r²SCAN on HSE06 geometries gives the Ti_Hf–Zr_Hf complex in monoclinic HfO2 (charge -1, spin 1/2, about C1 symmetry, nucleus: Hf with 7 O at 2.05 to 2.25 Å, 3.41 Å from the atom with the most spin) a ∫(ρ↑ − ρ↓) dV over the atom's Voronoi cell of 0.004 electrons. PBEsol on HSE06 geometries gives Os_In in cubic In2O3 (charge +1, spin 1, on the In site with 6 O at a mean 2.18 Å, about Ci symmetry, nucleus: In with 6 O at 2.12 to 2.29 Å, 3.36 Å from the atom with the most spin, mean of 2 alike) a CQ(¹¹⁵In) of 159 MHz and a ∫(ρ↑ − ρ↓) dV over the atom's Voronoi cell of 0.014 electrons. harmonic transition-state theory on r²SCAN+rVV10//rev-vdW-DF2 predicts that the reaction CH3CH(CH3)OH* → CH3CH(CH3)O* + H* on Ru(0001) precovered with 5.9 CH3 per nm² (1.02 nm² cell) (remark: the same calculation in rev-vdW-DF2 missed its lab check on clean surfaces' barriers; may be too fast, as any rise to the separated fragments isn't counted) has a 200 °C forward rate constant, log10(k/s⁻¹) of 8.5, a 300 °C forward rate constant, log10(k/s⁻¹) of 9.2 and a 400 °C forward rate constant, log10(k/s⁻¹) of 9.7. DFT-r2SCAN predicts that a suspended (101)-oriented film, 2.88 nm in thickness, of intermetallic Al3Ti [I4/mmm] (D022 structure, 33 atomic layers, both faces Al-terminated and cut 0.87 Å above the next Al layer, 300 K, current along [010], by projection on atomic spheres) has a ballistic conductance projected onto layer 1 from the top (Al), normalised to the total of 1.2 %, a ballistic conductance projected onto layer 2 from the top (Al), normalised to the total of 0.5 %, a ballistic conductance projected onto layer 3 from the top (Ti), normalised to the total of 11.4 %, a ballistic conductance projected onto layer 4 from the top (Al), normalised to the total of 0.6 %, a ballistic conductance projected onto layer 5 from the top (Al), normalised to the total of 0.5 % and a ballistic conductance projected onto layer 6 from the top (Al), normalised to the total of 0.4 %. r²SCAN with half a core hole predicts that an O atom (of a hydroxyl; neighbours Ga at 1.91 Å (which has 4 O), Zn at 2.02 Å (4 O), In at 2.53 Å (5 O); H at 0.975 Å; 0.98 Å from the defect) at interstitial H (charge +1; as a hydroxyl; nearest metals Ga at 2.4 Å, Zn at 2.5 Å, Ga at 2.9 Å, In at 3.0 Å and In at 3.0 Å) in a-InGaZnO (In:Ga:Zn = 1:3:2) (remark: such values missed their lab check; a learned potential made the glass) has a defect-induced shift of the same atom's O K-edge onset of 2.49 eV and an O K-edge XAS spectral centroid relative to that of the same atom in the absence of the defect of 1.25 eV. HSE06 on r²SCAN geometries gives Ga-doped wurtzite CdSe (P6₃mc) with 6.25% of the Cd sites replaced by Ga (1.1×10²¹ cm⁻³) (periodic array of neutral dopants, at the undoped r2SCAN+rVV10 lattice, no spin-orbit coupling) (remark: not checked against measurements) a dopant-induced shift of the lowest CBM sublevel of -0.433 eV, an unfolded spectral weight of the lowest component of the split conduction band minimum of 80 %, a ΔEC on doping, 2nd-lowest sublevel of the split edge of 0.711 eV and an unfolding weight of the second CBM sublevel in order of increasing energy of 18 %. CCSD(T)//ωB97X-D3(BJ) predicts that the gas-phase dissociative electron attachment e⁻ + IrCp(PH3) → IrCp⁻ + PH3 (remark: not checked against measurements) has a thermochemical onset at 0 K of 1.15 eV. r²SCAN+rVV10 gives the (010) face of orthorhombic NiSi (Pnma, b shortest), initially bare, with fluorine adsorbed at an areal density of 28.3 atoms nm⁻² (1.13 nm² cell) (remark: a rebuilt layer, which a real surface needn't reach; the starting surface has a lower form) an average Bader charge before modification on lifted surface Si bonded to 4 added F of 0.29 e and a mean Bader charge on the modified surface, lifted Si bonded to 4 added F of 3.40 e. TASK on r²SCAN geometries predicts that SiGe (F-43m) at a substitutional V doping level of 7.3×10²⁰ cm⁻³ (Si-site dopant fraction x = 3.12%) (ordered alloy, periodic array of neutral dopants, at the undoped r2SCAN lattice, no spin-orbit coupling) (remark: the same calculation in HSE06 missed its lab check) has a plasma effective mass of holes (undoped host, rigid bands, same carrier density) of 0.293 m_0 and an unscreened plasmon energy of the undoped host at matched hole density in the rigid-band approximation (RBA) of 1.86 eV. ωB97X-D3(BJ) gives the reactant complex of the gas-phase ligand exchange SiH(N(CH3)2)3 + Al(CH3)3 → SiH(CH3)(N(CH3)2)2 + Al(N(CH3)2)(CH3)2 (singlet) a distance between the Si and N atoms whose bond is broken in the reaction of 1.81 Å, a silicon-nitrogen bond order from Mayer analysis for the bond that the reaction breaks of 0.86, a distance between the Al and C atoms whose bond is broken in the reaction of 1.98 Å, an aluminum-carbon bond order from Mayer analysis for the bond that the reaction breaks of 1.02, a d(Si–C) for the bond formed by the reaction of 3.33 Å and a MBO(Si–C) for the bond formed during the reaction of 0.07. rev-vdW-DF2//r²SCAN+rVV10 predicts that the ligand transfer F* + Al(NMe2)3 → NMe2* + AlF(NMe2)2, which hands NMe2 to a top Li atom (originally bonded to 5 F) on LiF(100) (1.18 nm² cell) (remark: not checked against measurements) has an adsorption energy of the unreacted molecule (negative = exothermic) of -1.14 eV and an energy of the separated products relative to the separated reactants, in the most stable surface configuration found of 1.79 eV. DFT-r2SCAN gives a single interstitial Fe atom in a-HfO2 (charge +2, mean over cells) (remark: a learned potential made the glass) a Bader charge of Fe in the initial-state minimum before the hop of 1.39 e, a M_tot (initial state of migration) of 4 Bohr magnetons, a distance from Fe to its nearest atom at the start of migration of 1.91 Å and an initial-state strain energy of the glass matrix for migration of 1.94 eV. r²SCAN+rVV10 predicts that sphalerite-type AlN with Ga and Lu occupying 12.5% and 12.5% of the cation sublattice, respectively (stress-free, one quasi-random Al36Ga6Lu6N48 cell) has a mean Al charge state from Bader partitioning, positive for electron loss of 2.49 e, a mean Lu charge state from Bader partitioning, positive for electron loss of 1.91 e, a mean Ga charge state from Bader partitioning, positive for electron loss of 1.61 e and a mean N charge state from Bader partitioning, positive for electron loss of -2.31 e. DFT (LDA) predicts that polar orthorhombic (Pca21) Hf0.5Zr0.5O2 ((101) film at -3% biaxial strain, one quasi-random Hf16Zr16O64 cell, uniform polarization reversal with oxygen crossing the cation planes, through Pbcm) (remark: the same calculation in r2SCAN+rVV10 missed its lab check; real films switch at far lower fields) has an intrinsic Ec from the steepest slope of the path (forward) of 15.1 MV/cm and an intrinsic coercive field from the maximum slope of the switching path, backward of 15.1 MV/cm. PW6B95-D3(BJ)//ωB97X-D3(BJ) predicts that the reactant complex of the gas-phase oxidative addition Pt(CH3)2 + PH3 → PtH(CH3)2(PH2) (singlet) (remark: not checked against measurements; strong spin-orbit coupling is left out) has a H(298 K) − ΣH(free reactants, 298 K) of -112.9 kJ mol⁻¹. DFT-r2SCAN predicts that BP:C (F-43m, [C] = 2.7×10²¹ cm⁻³, 6.25% of the P sublattice) (periodic array of neutral dopants, at the undoped r2SCAN lattice) (remark: not checked against measurements) has an average linear lattice expansion if the cell were free to relax of -0.996 %, a linear lattice strain per unit dopant concentration of -3.72 Å^3 and a computed ΔEg from dopant-induced strain only of -0.041 eV. DFT-PBEsol predicts that a free-standing 3 nm thick (111) film of Ni [Fm-3m] (15 atomic layers, 300 K, current along [10-1]) (remark: not checked against measurements) has a ballistic conductance per unit width for a Fermi level shift of -0.2 eV of 61.5 G₀/nm, a ballistic conductance per unit width for a Fermi level shift of -0.1 eV of 61.5 G₀/nm, a ballistic conductance per unit width for a Fermi level shift of +0.1 eV of 64.5 G₀/nm and a ballistic conductance per unit width for a Fermi level shift of +0.2 eV of 57.8 G₀/nm. rev-vdW-DF2 gives Si(OEt)4 adsorbed on bare θ-TaN(0001), ending in Ta (coverage 1.12 per nm², reacted: split into SiC6H15O3 (on Ta) and C2H5O (on Ta), 1 Si-O bond opened) (remark: the same calculation in r2SCAN+rVV10 missed its lab check; the surface is metastable, as it has a lower form; other products may be lower) an energy of reactive adsorption from the gas phase, negative for exothermic adsorption of -4.53 eV. HSE06 on r²SCAN geometries gives an In atom (bonded to 5 O; 3.58 Å from the defect) at an O vacancy (charge 0; the missing O was bonded to 2 In and 2 Zn; nearest metals Zn at 1.8 Å, In at 1.9 Å, Zn at 2.1 Å, In at 2.4 Å and Ga at 3.4 Å) in a-InGaZnO (In:Ga:Zn = 4:2:3) (remark: such values missed their lab check, which had only other elements; a learned potential made the glass) a C_Q(¹¹⁵In) of 171 MHz. HSE06 on r²SCAN+rVV10 geometries gives titanium substituting for gallium at the 180-degree domain wall on (21-30) in wurtzite GaN (an IDB* with a kink every 2½ cells, whose step moves those kinks, charge +1, one defect per 87 Å² of wall) (remark: not checked against measurements; uncorrected for its images' field, which can attract the wall) a binding energy of the defect to the domain wall, positive for attraction of 0.181 eV and an absolute energy difference between the two domains of 0.001 eV. PBEsol on r²SCAN geometries gives Zn_i in NbB2 (niobium boride) [P6/mmm] (remark: not checked against measurements; it pushes an atom of B off its site) a solution energy of Zn relative to bulk Zn of 7.54 eV. HSE06 on r²SCAN geometries gives an O atom (bonded to 4 In; 3.59 Å from the defect) at an O vacancy (charge +2; the missing O was bonded to 3 In and 1 Ga; nearest metals Ga at 2.0 Å, In at 2.3 Å, In at 2.7 Å, In at 2.8 Å and In at 3.1 Å) in amorphous indium-gallium oxide (3:1 In:Ga) (remark: such values missed their lab check; a learned potential made the glass) a ¹⁷O quadrupole coupling constant (C_Q) of 2.21 MHz. DFT-r2SCAN gives the Sn_Ge–Vac_Ge complex in Ge (in its lowest form at each charge) a lowest of the three principal elastic dipole components, charge -2, Fermi level pinned to the VBM (positive = lattice dilation) of -20.6 eV, a middle eigenvalue of the elastic dipole tensor, charge state -2, EF at the valence band maximum (positive for lattice expansion) of 0.7 eV and an elastic dipole tensor, max. principal value (q = -2, EF at VBM, > 0 for expansion) of 0.7 eV. DFT-PBEsol predicts that Cl diffusion along the Σ3 (111)[1-10] symmetric tilt grain boundary in fcc Rh (remark: the same calculation in r2SCAN missed its lab check) has a Cl_Rh–V_Rh pair migration barrier along [1-10] of 2.08 eV, a Cl_Rh–V_Rh pair migration barrier along [11-2] of 2.08 eV, an activation energy for migration of the Cl interstitial or interstitialcy along [1-10] of 1.37 eV and an activation energy for migration of the Cl interstitial or interstitialcy along [11-2] of 1.37 eV.